Calculated properties

low quartz (O2Si), neutral Li_i center, periodic cell with 27 atoms
functional: GGA-PBE
largest displacement magnitude among host-lattice atoms: 0.160 Å

Cd3S2Se3TeZn3 (P31m, no. 157)
functional: vdW-DF-C09
calculated largest energy gap near the Fermi level: 0.905 eV
calculated HOMO-LUMO energy gap ΔEHL: 0.905 eV

CrW4 (R-3m, no. 166), (0001) surface, 9.0 Å slab
functional: PW91
calculated Eg: 0.0 eV

CuNi (C2/m, no. 12)
functional: GGA-PBEsol
average DOS within approximately ±0.2 eV of the Fermi level: 1.047 states/eV per atom
mean magnitude of the group velocity on the Fermi surface: 2.425 10⁵ m/s
largest local magnetic moment (spin contribution): 0.268 Bohr magnetons

LaRu4P12 (Im-3), Co substituting for Ru, 1 in 8
functional: vdW-DF-C09
remark: doubtful: it includes the strain energy of another functional's geometry
substitutional energy: -0.2 eV

BiSbTe3 (R3m, no. 160), 2D form, 2-layer
functional: PBE+D3
cleavage energy Ecl: 0.4 J m⁻²

MoSe3Te3W2, 2D form
functional: GGA-PBE
remark: doubtful
IP: 5.3 eV

ZrSi2 (Cmcm), (001) surface, 9.2 Å film
functional: r²SCAN
average DOS within approximately ±0.2 eV of the Fermi level: 0.361 states/eV per atom

B2Nb3 (P4/mbm, no. 127), (100) surface, 12.3 Å slab
functional: GGA-PBEsol
average DOS within approximately ±0.2 eV of the Fermi level: 0.512 states/eV per atom

AsGaInP (R3m, no. 160), (11-20) surface, 8.3 Å slab
functional: LDA
calculated min. direct gap: 1.050 eV

W (Im-3m)
functional: GGA-PBEsol
cell parameter a: 3.155 Å
density: 19.45 g/cm3
average nearest-neighbor distance: 2.732 Å
shortest interatomic distance: 2.732 Å
measured: a = 3.15 Å (bcc, 298 K), density = 19.3 g/cm³ (cubic)

Ba2HfS4 (I4/mmm, no. 139), La_Ba center, 10% La doping
functional: GGA-PBE
remark: doubtful
total spin moment ms of the cell: 0.084 Bohr magnetons
largest local magnetic moment (spin contribution): 0.009 Bohr magnetons